| formula | method | shortest Ni–Al bond length between adsorbate and surface [Å] | minimum Ni-Ni bond length between adsorbate and surface [Å] | shortest C–Al bond length between adsorbate and surface [Å] | shortest O–Al bond length between adsorbate and surface [Å] | internal Ni-C bond length of the adsorbate [Å] | maximum C-C bond length within the adsorbate [Å] |
|---|---|---|---|---|---|---|---|
| Al-terminated NiAl(100) slab carrying adsorbed Ni(CH3C(O)CHC(CH2)O) | rev-vdW-DF2 | 2.32 | 2.73 | 2.16 | 1.86 | 2.18 | 1.53 |